SrMg5N2Sb2 [I4/mmm] was studied in DFT-HSE06 (remark: doubtful: the cell and its end members may not have kept one structure), where its enthalpy of mixing ΔH_mix from the Pm-3m end members Sr3NSb and Mg3NSb equals 77.05 meV per atom.
ordered Hf1.5Ti0.5Pd [P4mm] (under biaxial strain of -0.8% in the (001) plane) was studied in DFT-HSE06, where its computed band gap equals 0.00 eV.
MnFe2Ni [I4/mmm] (under biaxial strain of +2% in the (001) plane) was studied in PBEsol+SOC (remark: doubtful), where its computed band gap equals 0.00 eV.
Within DFT-r2SCAN, La2CoNiO6 [R-3] is found to have a formation enthalpy of -2.53 eV per atom.
Within DFT-PBEsol, VAl [Cmmm] is found to have a density of states within about 0.2 eV of the Fermi energy of 0.617 states/eV per atom, a mean Fermi speed of 3.740 10⁵ m/s, a Hill-averaged shear modulus GH of 83.23 GPa, a modulus of elasticity (Hill average) of 211.5 GPa, a VRH Poisson's ratio of 0.271 and an isotropic aggregate VP of 7.530 km/s.
LiZn2GaAl [I-4m2] was studied in DFT-HSE06, where its cell volume per atom equals 17.9 A^3/atom.
Within DFT-r2SCAN, Cs2AgGaF6 [Fm-3m] is found to have a highest Gamma-point phonon wavenumber of the calculated cell of 514.3 cm^-1.
Within DFT-PBEsol, SrAg2GeS3Se [P1] is found to have a cell volume per atom of 22.5 A^3/atom.
Within HSEsol, NaCaAt3 [P63/mmc] is found to have a computed band gap of 2.41 eV.
ZrTiPdPtSi2 [I2_12_12_1] was studied in DFT-PBEsol, where its isotropic aggregate VP equals 5.659 km/s, its S-wave velocity of the polycrystalline material equals 2.903 km/s and its θD from the mean sound velocity equals 372.9 K.
Within DFT-r2SCAN, Ba2AuCu [Fm-3m] (remark: doubtful) is found to have a mean Fermi speed of 4.719 10⁵ m/s.
Within vdW-DF-cx, BaCdO2 [R-3m] is found to have a conduction-band effective mass of 0.26 m_0.
Within HISS, TaNb3Mo3Al [R3] is found to have a density of states within about 0.2 eV of the Fermi energy of 0.499 states/eV per atom.
Within DFT-PBEsol, TaNb3CN [Cm] is found to have a density of states within about 0.2 eV of the Fermi energy of 0.626 states/eV per atom, a polarization-averaged intraband plasma energy of 4.594 eV and a mean ρ0 × λ over crystal directions of 10.39 10⁻¹⁶ Ω m².
wurtzite BeO [P63mc] (-1.5% uniaxial strain along [0001]) was studied in DFT (LDA), where its computed minimum direct band gap equals 7.603 eV. As measured, unstrained BeO (P63mc) has a band gap of 10.6 eV.
Within DFT-r2SCAN, In2Ga2AsSb3 [Pmm2] (under biaxial strain of -2% in the (100) plane) is found to have a lowest optical phonon frequency at Γ (imaginary shown as negative) of 39.50 cm^-1.